We ran r2SCAN+D3(BJ)-ATM on the monoclinic Al$_{2}$GeSiO$_{7}$ (010) surface in Cm, no. 8 (11.8-Å-thick slab) and found that its valence band maximum below the vacuum level is 7.39 eV.